DFT results

Compound & Symmetry & System & Theory & Remark & Defect formation enthalpy ΔH$_f$ [eV] \\
\hline
BaPd$_2$SnSb & #129 & neutral point defect V$_\text{Ba}$, relative to the pure elements, supercell of 30 atoms & r2SCAN+SOC & doubtful: it includes the strain energy of another functional's geometry & 4.00 \\
Al$_2$S$_2$Se & #109 & neutral point defect V$_\text{Se}$, relative to the pure elements, supercell of 40 atoms & DFT (LDA) & doubtful: it includes the strain energy of another functional's geometry & 2.94 \\